compound  space group  case  method  remark  result
NbCo3NiAg  R3m, no. 160  external pressure of 6 GPa  DFT-r2SCAN  -  DOS within ~0.2 eV of EF 0.782 states/eV per atom; spin polarization P close to the Fermi level -31.84 %; largest single-site spin moment (m_max) 1.598 μB
V2MoSeTe5  Cm  -  rVV10  -  DOS within ~0.2 eV of EF 0.690 states/eV per atom; spin polarization P close to the Fermi level -43.71 %; largest single-site spin moment (m_max) 0.661 μB
VAg3  Pm-3m  -  DFT-r2SCAN  -  DOS within ~0.2 eV of EF 0.507 states/eV per atom; mean Fermi speed 3.887 10⁵ m/s; spin polarization P close to the Fermi level 26.10 %; largest single-site spin moment (m_max) 2.798 μB
Ti3TaC2N2  R-3m  -  DFT-PBEsol  -  DOS within ~0.2 eV of EF 0.348 states/eV per atom
TaPdTe4  Cm  on the lattice of VPdTe4  rev-vdW-DF2  -  DOS within ~0.2 eV of EF 0.502 states/eV per atom
LaPdAl5  P4/mmm, no. 123  -  BLYP  -  DOS within ~0.2 eV of EF 0.457 states/eV per atom; Voigt–Reuss–Hill shear modulus 38.56 GPa; Young's modulus E in the Hill approximation 94.90 GPa; elastic constant C11 126.1 GPa; elastic constant C12 19.09 GPa; elastic constant C13 27.56 GPa
PtCu6  Fmmm, no. 69  -  DFT-r2SCAN  -  DOS within ~0.2 eV of EF 0.311 states/eV per atom
CoNi3Pd2  P3m1, no. 156  -  N12  -  DOS within ~0.2 eV of EF 1.443 states/eV per atom; spin polarization P close to the Fermi level -63.52 %; largest single-site spin moment (m_max) 1.666 μB
Sn3Ti3CoSeS  P-6, no. 174  -  DFT-r2SCAN  -  DOS within ~0.2 eV of EF 0.827 states/eV per atom
NiAl  P213  -  optB88-vdW  -  DOS within ~0.2 eV of EF 0.350 states/eV per atom
Rb2TaBr2I4  I4/mmm  -  DFT-PBEsol  doubtful: a missing or small moment may come from starting with too little spin, or none  DOS within ~0.2 eV of EF 0.856 states/eV per atom
IrPt4Al5  P4/mmm, no. 123  -  r2SCAN+rVV10  -  DOS within ~0.2 eV of EF 0.353 states/eV per atom
Nb3ZnIn2  P4/mmm, no. 123  external pressure of 12 GPa  DFT (LDA)  doubtful  DOS within ~0.2 eV of EF 0.408 states/eV per atom
GeC  P-6m2, no. 187  -  GFN1-xTB (tight binding)  -  DOS within ~0.2 eV of EF 0.511 states/eV per atom; mean Fermi speed 6.753 10⁵ m/s; energy per atom referenced to the R3m structure 1259 meV atom⁻¹
Au2CuIn  P4/mmm, no. 123  -  MGGAC  -  DOS within ~0.2 eV of EF 0.270 states/eV per atom; mean Fermi speed 12.42 10⁵ m/s
Sr2Au6In  Fm-3m, no. 225  external pressure of 1.5 GPa  BLYP  -  DOS within ~0.2 eV of EF 0.241 states/eV per atom